r2SCAN+rVV10 run on W(110) on KTaO3(110) (cubic perovskite structure) finished: spacing = 1.48 Å
r2SCAN+rVV10 run on RuAl(110)/N-terminated MoN(11−20) (δ-MoN structure) stack finished: spacing = 1.09 Å
r2SCAN+rVV10 run on CuAu(101)/CaF2(110) (fluorite structure) stack finished: spacing = 2.27 Å
r2SCAN+rVV10 run on Tl(0001)/Hf-terminated SrHfO3(010) (orthorhombic perovskite structure) stack finished: spacing = 2.64 Å
r2SCAN+rVV10 run on Tl(0001)/SiC(110) (zinc blende structure) stack finished: spacing = 2.26 Å
r2SCAN+rVV10 run on Cu(111) on SnO2(101) (rutile structure) finished: spacing = 1.69 Å
r2SCAN+rVV10 run on Ru(0001) on Si-ended V3Si(111) (A15 structure) finished: spacing = 1.69 Å
r2SCAN+rVV10 run on Ag(001)/PbWO4(101) (scheelite structure) stack finished: spacing = 2.38 Å
r2SCAN+rVV10 run on Pb(001)/BaF2(111) (fluorite structure) stack finished: spacing = 2.98 Å
r2SCAN+rVV10 run on Cr(110)/KTaO3(110) (cubic perovskite structure) stack finished: spacing = 1.28 Å
r2SCAN+rVV10 run on Co(0001) on YAlO3(001) (orthorhombic perovskite structure) finished: spacing = 1.76 Å
r2SCAN+rVV10 run on Pt(001)/BaF2(110) (fluorite structure) stack finished: spacing = 2.25 Å